DFT results

the gas-phase dissociation HfCl3(Me-amd)⁻ → HfCl2(Me-amd) + Cl⁻ (Me-amd: N,N'-dimethylacetamidinato) was studied in ωB97M-V//ωB97X-D3(BJ) (remark: not checked against measurements), where its dissociation energy at 0 K equals 2.15 eV.

the gas-phase dissociation AsH(CF3)⁺ (rearranged) → AsH⁺ + CF3 was studied in ωB97M-V//ωB97X-D3(BJ) (remark: not checked against measurements), where its dissociation energy at 0 K equals 3.24 eV.

the gas-phase dissociation RuBr⁻ → Ru + Br⁻ was studied in ωB97M-V//ωB97X-D3(BJ) (remark: not checked against measurements; includes a large, rough spin-orbit shift; an atom's spin-orbit lowering may be too small), where its dissociation energy at 0 K equals 1.43 eV.

Within ωB97M-V//ωB97X-D3(BJ), the gas-phase reaction RuCl₃Br⁻ → RuCl₃ + Br⁻ (remark: not checked against measurements) is found to have a dissociation energy at 0 K of 2.79 eV.

Within ωB97M-V//ωB97X-D3(BJ), the gas-phase dissociation SbO2F⁻ → SbOF⁻ + O (remark: not checked against measurements; unsure, as CCSD(T) disagrees) is found to have a dissociation energy at 0 K of 3.74 eV.

Within ωB97M-V//ωB97X-D3(BJ), the gas-phase dissociation GaH2(AsH3)⁺ → GaH2⁺ + AsH3 (remark: not checked against measurements) is found to have a dissociation energy at 0 K of 1.33 eV.

Within ωB97M-V//ωB97X-D3(BJ), the gas-phase dissociation AsMe2(iPr)⁺ → AsMe(iPr)⁺ + CH3 (remark: not checked against measurements) is found to have a dissociation energy at 0 K of 2.33 eV.

Within ωB97M-V//ωB97X-D3(BJ), NH₂ elimination from gaseous TeBr(NH₂)⁺ yielding TeBr⁺ (remark: not checked against measurements) is found to have a dissociation energy at 0 K of 2.74 eV.

the gas-phase dissociation YCl3(OMe2)⁺ → YCl3⁺ + Me2O was studied in ωB97M-V//ωB97X-D3(BJ) (remark: not checked against measurements), where its dissociation energy at 0 K equals 2.21 eV.

Within ωB97M-V//ωB97X-D3(BJ), the gas-phase reaction GeHF₃⁻ → GeF₃ + H⁻ (remark: not checked against measurements) is found to have a dissociation energy at 0 K of 3.46 eV.

Within ωB97M-V//ωB97X-D3(BJ), bond cleavage in isolated RuH₂(CO)⁻ giving RuH₂⁻ + CO (remark: not checked against measurements) is found to have a dissociation energy at 0 K of 2.15 eV.

the fragmentation pathway [RhF₃]⁺ → RhF₂ + [F]⁺ (gas phase) was studied in ωB97M-V//ωB97X-D3(BJ) (remark: not checked against measurements; a ground state's spin is unsure), where its dissociation energy at 0 K equals 8.19 eV.

Within ωB97M-V//ωB97X-D3(BJ), the gas-phase dissociation Fe(C2H4)(CO)3⁻ → Fe(CO)3⁻ + C2H4 (remark: not checked against measurements; a ground state's spin is unsure) is found to have a dissociation energy at 0 K of 1.53 eV.

the gas-phase dissociation InMe2(NiPr2)⁺ → InMe2 + NiPr2⁺ (rearranged) was studied in ωB97M-V//ωB97X-D3(BJ) (remark: not checked against measurements), where its dissociation energy at 0 K equals 1.16 eV.

the gas-phase dissociation AlH(NHtBu)⁺ → Al(NHtBu) + H⁺ was studied in ωB97M-V//ωB97X-D3(BJ) (remark: not checked against measurements), where its dissociation energy at 0 K equals 9.04 eV.

gas-phase fragmentation of the SiCl₂Br₂⁻ anion to SiCl₂Br⁻ and atomic bromine was studied in ωB97M-V//ωB97X-D3(BJ) (remark: not checked against measurements), where its dissociation energy at 0 K equals 1.83 eV.

PI⁺ → P⁺ + I in the gas phase was studied in ωB97M-V//ωB97X-D3(BJ) (remark: not checked against measurements), where its dissociation energy at 0 K equals 3.81 eV.

Within ωB97M-V//ωB97X-D3(BJ), gas-phase elimination of atomic chlorine from LaCl₂Br⁺ yielding LaClBr⁺ (remark: not checked against measurements) is found to have a dissociation energy at 0 K of 1.53 eV.

Within ωB97M-V//ωB97X-D3(BJ), the gas-phase dissociation Ti(SiH3)(OMe)3⁺ (rearranged) → Ti(OMe)3⁺ + SiH3 (remark: not checked against measurements) is found to have a dissociation energy at 0 K of 2.60 eV.

Within ωB97M-V//ωB97X-D3(BJ), the gas-phase reaction BH₂Br⁻ → BH₂ + Br⁻ (remark: not checked against measurements) is found to have a dissociation energy at 0 K of 1.52 eV.

Within ωB97M-V//ωB97X-D3(BJ), the gas-phase dissociation SnF4(SMe2)⁺ (in loosely held pieces) → SnF3(SMe2)⁺ + F (remark: not checked against measurements) is found to have a dissociation energy at 0 K of 2.80 eV.

the fragmentation pathway [VO₂(OH)]⁺ → VO(OH) + [O]⁺ (gas phase) was studied in ωB97M-V//ωB97X-D3(BJ) (remark: not checked against measurements; unsure, as CCSD(T) disagrees; the double hybrid and the other functionals disagree), where its dissociation energy at 0 K equals 8.37 eV.

bond cleavage in isolated Si(SiH₃)F₂⁻ giving SiF₂⁻ + SiH₃ was studied in ωB97M-V//ωB97X-D3(BJ) (remark: not checked against measurements), where its dissociation energy at 0 K equals 2.90 eV.

Within ωB97M-V//ωB97X-D3(BJ), the gas-phase dissociation ZnMe(OPh)⁺ → ZnMe + OPh⁺ (remark: not checked against measurements) is found to have a dissociation energy at 0 K of 4.18 eV.

Within ωB97M-V//ωB97X-D3(BJ), the gas-phase dissociation TaCl5(NCMe)⁻ → TaCl4(NCMe) + Cl⁻ (NCMe: acetonitrile) (remark: not checked against measurements) is found to have a dissociation energy at 0 K of 2.14 eV.

the gas-phase dissociation CF3OCF=CF2⁺ → CF3O + C2F3⁺ (parent molecule: perfluoro(methyl vinyl ether)) was studied in ωB97M-V//ωB97X-D3(BJ) (remark: not checked against measurements; a ground state's spin is unsure), where its dissociation energy at 0 K equals 5.27 eV.

Within ωB97M-V//ωB97X-D3(BJ), gas-phase fragmentation of the AlCl₂Br⁻ anion to AlCl₂⁻ and atomic bromine (remark: not checked against measurements) is found to have a dissociation energy at 0 K of 3.11 eV.

gas-phase elimination of atomic chlorine from TeCl₄⁺ yielding TeCl₃⁺ was studied in ωB97M-V//ωB97X-D3(BJ) (remark: not checked against measurements), where its dissociation energy at 0 K equals 0.26 eV.

Within ωB97M-V//ωB97X-D3(BJ), the gas-phase reaction SiF(NCO)⁻ → Si(NCO) + F⁻ (remark: not checked against measurements) is found to have a dissociation energy at 0 K of 3.74 eV.

Within ωB97M-V//ωB97X-D3(BJ), the gas-phase dissociation InCl3(PMe3)⁺ (in loosely held pieces) → InCl2(PMe3)⁺ + Cl (remark: not checked against measurements) is found to have a dissociation energy at 0 K of 1.53 eV.

the gas-phase dissociation tBuF⁺ → CH3CF(CH2)CH3 + H⁺ (parent molecule: tert-butyl fluoride) was studied in ωB97M-V//ωB97X-D3(BJ) (remark: not checked against measurements), where its dissociation energy at 0 K equals 7.45 eV.

Within ωB97M-V//ωB97X-D3(BJ), the gas-phase dissociation Ta(NtBu)F3⁺ → TaF3⁺ + NtBu (remark: not checked against measurements) is found to have a dissociation energy at 0 K of 4.86 eV.